Computed values

We ran r2SCAN+rVV10 on a surface Mo atom (bonded to 10 Mo, and to O and S of the adsorbate; 0.2 Å above the adsorbate-free surface's top heavy atom) beside reacted SOCl2 (split into S (on Mo), O (on Mo) and 2 × Cl (on Mo)) on clean Mo(110) (adsorbed at a surface density of 0.89 × 10¹⁴ per cm²) (remark: other products may be lower) and found that its shortest bond length Mo-Mo is 2.67 Å, its longest bond length Mo-Mo is 3.18 Å, its bond length Mo-O (to the adsorbate) is 2.05 Å and its bond length Mo-S (to the adsorbate) is 2.76 Å.